Simulation summary

compound  symmetry  functional  result
NiAs-type CrSe  P63/mmc  r2SCAN+rVV10  net magnetization μ₀M with unconstrained spin directions 0.70 T; stabilisation of the most favourable collinear or non-collinear magnetic structure with respect to FM 31 meV per magnetic atom
Mn2 Na1 O4 Sc1  R-3m  r2SCAN+U  net magnetization μ₀M with unconstrained spin directions 0.00 T; m_net per magnetic atom (spins free to rotate) 0.00 μ_B